Simulation summary

VSi<sub>2</sub> (vanadium silicide) (P6<sub>2</sub>22), Br trapped at a vacancy of V, Br next to 4 V and 8 Si, one Si atom moved from its own site to a site of V / r2SCAN / shortest bromine-vanadium distance: 2.44 Å / shortest bromine-silicon distance: 2.66 Å / distance from Br to the nearest ideal Si lattice site (vacant): 0.08 Å